atomic zinc overlayer on the rhodium (111) surface, slab area 1.01 × 10⁻¹⁴ cm² per cell by r²SCAN+rVV10//rev-vdW-DF2 (remark: not checked against measurements; the slab's lower magnetic state isn't used) -> E$_{ads}$ per adsorbate at 1.0 nm⁻² (average, negative = bound) -2.13 eV, E$_{ads}$ per adsorbate at 15.9 nm⁻² (average, negative = bound) -2.58 eV, E$_{ads}$ per adsorbate at 18.9 nm⁻² (average, negative = bound) -2.26 eV